Computed values

* Ba₃MgTaNbO₉ in No. 156, ion: O, by: vacancy, directions: 1: a learned potential (on structures that it relaxed and DFT didn't) activation energy for oxygen migration by the vacancy mechanism along the most favourable path, from a machine-learned interatomic potential 0.79 eV